DFT results

- Rb2HgO2(1 1 0) surface in I4/mmm, no. 139, 8.7 Å thick film: DFT (LDA) electron affinity χ 2.2 eV
- AcOH in R-3m, (10-10) surface, 3.6 Å film: DFT-HSE06 electron affinity χ 1.5 eV
- SrSn2Te3(11-20) surface in P-3m1, no. 164, 11.3 Å thick film: DFT-PBEsol electron affinity χ 3.6 eV
- BaSnNb2O8 in C2/m, (100) surface, 13.5 Å film: HSE03 electron affinity χ 4.1 eV
- Nowotny–Juza LiZnAs(1 1 0) surface, 12.5 Å thick film: DFT-PBEsol electron affinity χ 3.1 eV
- ordered Hg0.25Zn0.75S0.25Te0.75(0 1 0) surface in Amm2, no. 38, 12.7 Å thick film: DFT-r2SCAN electron affinity χ 4.9 eV
- ordered Mg0.5Cd0.5Se(11-20) surface in R-3m, no. 166, 7.9 Å thick film: HSEsol electron affinity χ 4.3 eV
- SrCuAs(11-20) surface in P6_3/mmc, no. 194, 4.2 Å thick film: DFT (LDA) electron affinity χ 2.9 eV
- Ca2LuSbO6 in R-3, (11-20) surface, 5.7 Å film: DFT-HSE06 electron affinity χ 2.5 eV
- BaGaAl(1 0 0) surface in P4/nmm, no. 129, 4.4 Å thick film: DFT-PBEsol electron affinity χ 2.6 eV
- Cs2PtF6(11-20) surface in P-3m1, no. 164, 12.4 Å thick film: TM electron affinity χ 3.4 eV
- geikielite (MgTiO3) in R-3, no. 148, (10-11) facet, 12.5 Å thick film: DFT-PBEsol electron affinity χ 2.8 eV